AgHgCdInS4 (I-4) by r2SCAN+rVV10 => strongest infrared line 223 cm⁻¹, strength of the strongest infrared line 1084 km/mol per formula unit, strength per volume of all the infrared lines 12.18 km/mol per Å³, share of the strongest infrared line in the strength of all 45 %, highest vibration at Γ, without the longitudinal shift 315 cm⁻¹
Cs2CuO2 (Immm) by r2SCAN+U => strongest infrared line 753 cm⁻¹, strength of the strongest infrared line 417 km/mol per formula unit, strength per volume of all the infrared lines 7.48 km/mol per Å³, share of the strongest infrared line in the strength of all 43 %, highest vibration at Γ, without the longitudinal shift 753 cm⁻¹
CaScAsF2 (P3m1) by DFT (r2SCAN) (remark: with a line 97% as strong at 128 cm⁻¹) => strongest infrared line 172 cm⁻¹
LaSc2CrTe6 (Cmc21) by DFT (r2SCAN) => strongest infrared line 186 cm⁻¹, strength of the strongest infrared line 1347 km/mol per formula unit, strength per volume of all the infrared lines 10.99 km/mol per Å³, share of the strongest infrared line in the strength of all 37 %, highest vibration at Γ, without the longitudinal shift 246 cm⁻¹
LaMgTaO5 (P4/nmm) by DFT (r2SCAN) => strongest infrared line 357 cm⁻¹, strength of the strongest infrared line 2460 km/mol per formula unit, strength per volume of all the infrared lines 51.21 km/mol per Å³, share of the strongest infrared line in the strength of all 39 %, highest vibration at Γ, without the longitudinal shift 960 cm⁻¹
AgPtRhO4 (Imma) by DFT (r2SCAN) => strongest infrared line 531 cm⁻¹, strength of the strongest infrared line 1252 km/mol per formula unit, strength per volume of all the infrared lines 36.14 km/mol per Å³, share of the strongest infrared line in the strength of all 39 %, highest vibration at Γ, without the longitudinal shift 625 cm⁻¹
K2FeGeO4 (I-4) by r2SCAN+U => strongest infrared line 702 cm⁻¹, strength of the strongest infrared line 1288 km/mol per formula unit, strength per volume of all the infrared lines 32.83 km/mol per Å³, share of the strongest infrared line in the strength of all 32 %, highest vibration at Γ, without the longitudinal shift 764 cm⁻¹